{"compound": "BaSrCaAs₂", "space_group": "Cmc2₁, #36", "method": "DFT (r2SCAN)", "static dielectric constant ε_0": 16.4}